Simulation summary

Task: estimate the DFT (r2SCAN) result for La2Pt6GeB in I4mm.
Answer: plasma frequency 3.70 eV, rms Fermi velocity 4.72 ×10⁵ m/s, resistivity times mean free path 19.0 ×10⁻¹⁶ Ω m², lowest plasma frequency 3.13 eV, highest plasma frequency 4.64 eV and resistivity times mean free path along best axis 12.8 ×10⁻¹⁶ Ω m²

Task: estimate the DFT (r2SCAN) result for ordered Ga0.375Al0.625 in Cmmm, orthorhombic.
Answer: nearest neighbours (Ga–Al) 2.80 Å and nearest neighbours (Al–Al) 2.83 Å

Task: estimate the DFT (r2SCAN) result for SrPt2Sb2 in P4/nmm.
Answer: electrons per atom (filled shells, Pt 5d) 9.2, band centre from the Fermi level (filled shells, Pt 5d) -3.54 eV, electrons per atom (filled shells, Sb 5s) 1.7, band centre from the Fermi level (filled shells, Sb 5s) -9.93 eV, electrons per atom (filled shells, Sb 5p) 3.6 and band centre from the Fermi level (filled shells, Sb 5p) -3.90 eV

Task: estimate the GW (G0W0 from r2SCAN) result for Bi3O4F in P2/c, monoclinic.
Answer: calculated band gap 3.86 eV